DFT results

crystal & symmetry & system & functional & result \\
\hline
SrGaGe & P6₃/mmc, hexagonal & (0001) face, terminated by a half layer of Sr over Ge & r²SCAN & shift of the outer Sr atoms toward the vacuum, relative to the slab midplane -0.23 Å \\
Cd4Te3Se & P-43m & (210) surface, ending in half a plane of TeSe over Cd & r2SCAN+rVV10 & shift of the outer Te atoms toward the vacuum, relative to the slab midplane 0.27 Å; shift of the outer Se atoms toward the vacuum, relative to the slab midplane -0.07 Å \\